1. SiO$_{2}$ on biaxially strained Si$_{0.75}$Ge$_{0.25}$(001) (in-plane lattice constant of Si), Si dangling bond (backed by two Si and one Ge, a model of the Pb1 centre) near the interface, 1.0 Å deep in Si$_{0.75}$Ge$_{0.25}$, measured from interface 1: DFT-HSE06 (remark: one site in one model; this method failed its lab check on Si and SiC) vertical level above valence band of Si0.75Ge0.25 (charge 0 to -1) 1.08 eV, relaxation energy after the vertical transition (charge 0 to -1) 0.29 eV, vertical level above valence band of Si0.75Ge0.25 (charge -1 to 0) 0.33 eV, relaxation energy after the vertical transition (charge -1 to 0) 0.46 eV, mass-weighted displacement ΔQ between the charge states (0/-1) 3.1 amu^½ Å
2. Si vacancy near the pseudomorphic Si$_{0.75}$Ge$_{0.25}$/Si(001) interface, depth 4.8 Å in Si (interface 1), site coordinated by 4 Si: DFT-HSE06 (remark: one site in one model; this method missed its lab check; includes rebonding) vertical level above valence band of Si0.75Ge0.25 (charge -1 to -2) 0.97 eV, relaxation energy after the vertical transition (charge -1 to -2) 0.35 eV, vertical level above valence band of Si0.75Ge0.25 (charge -2 to -1) 0.43 eV, relaxation energy after the vertical transition (charge -2 to -1) 0.18 eV, mass-weighted displacement ΔQ between the charge states (-1/-2) 6.6 amu^½ Å